DFT results

We ran the mean of r2SCAN and BEEF-vdW on O on Re(0001) under +1.5% strain and found that its ΔE_ads(O, θ = 1/4 ML) is -3.66 eV, its differential O chemisorption energy (1/4 → 1/2 ML) is -3.52 eV, its ΔE_ads(O, 1/2 → 1 ML) is -3.06 eV, its change in work function at a coverage of 1/4 monolayer is 0.10 eV, its out-of-plane O vibration frequency at 1/4 monolayer is 525 cm⁻¹ and its energy to exchange the top two layers with adsorbed oxygen is 0.00 eV per atom.

When oxygen on a monolayer of Ni on Cu(111) at +7.5% strain is calculated with PET-MAD (a learned potential, free layers: 5, layers: 8), the ΔE_ads(O, θ = 1/4 ML) is -4.26 eV, the differential O chemisorption energy (1/4 → 1/2 ML) is -3.56 eV, the ΔE_ads(O, 1/2 → 1 ML) is -2.08 eV and the out-of-plane O vibration frequency at 1/4 monolayer is 410 cm⁻¹.

When atomic oxygen on the Tc monolayer supported on Au(111) at a strain of -0.5% is calculated with the mean of r2SCAN and BEEF-vdW, the ΔE_ads(O, θ = 1/4 ML) is -4.17 eV, the differential O chemisorption energy (1/4 → 1/2 ML) is -4.20 eV, the ΔE_ads(O, 1/2 → 1 ML) is -3.22 eV, the change in work function at a coverage of 1/4 monolayer is -0.28 eV, the out-of-plane O vibration frequency at 1/4 monolayer is 392 cm⁻¹ and the energy to exchange the top two layers with adsorbed oxygen is 1.3 eV per atom.

When oxygen on a monolayer of Co on Ni(111) at -2% strain is calculated with r2SCAN (our DFT code, four layers), the ΔE_ads(O, θ = 1/4 ML) is -2.70 eV and the differential O chemisorption energy (1/4 → 1/2 ML) is -1.59 eV.

We ran r2SCAN (VASP, free layers: 2, k points: 12, layers: 4) on oxygen on Co(0001) at -3% strain and found that its ΔE_ads(O, θ = 1/4 ML) is -2.61 eV, its differential O chemisorption energy (1/4 → 1/2 ML) is -1.55 eV and its ΔE_ads(O, 1/2 → 1 ML) is -0.58 eV.

We ran the mean of r2SCAN and BEEF-vdW on oxygen on a monolayer of Re on Ir on Pd(111) at -4.9% strain and found that its ΔE_ads(O, θ = 1/4 ML) is -3.07 eV, its differential O chemisorption energy (1/4 → 1/2 ML) is -2.99 eV, its ΔE_ads(O, 1/2 → 1 ML) is -2.71 eV, its change in work function at a coverage of 1/4 monolayer is 0.06 eV, its out-of-plane O vibration frequency at 1/4 monolayer is 569 cm⁻¹ and its energy to exchange the top two layers with adsorbed oxygen is 0.62 eV per atom.

When oxygen on a monolayer of Re on Ir(111) at +2% strain is calculated with r2SCAN (VASP, free layers: 3, k points: 16, layers: 7), the ΔE_ads(O, θ = 1/4 ML) is -3.65 eV and the change in work function at a coverage of 1/4 monolayer is -0.09 eV.

When oxygen on Pd(111) at +0.6% strain is calculated with HSE06 (our DFT code, free layers: 3, k points: 12, layers: 7), the ΔE_ads(O, θ = 1/4 ML) is -1.41 eV, the differential O chemisorption energy (1/4 → 1/2 ML) is -0.53 eV and the change in work function at a coverage of 1/4 monolayer is 0.59 eV.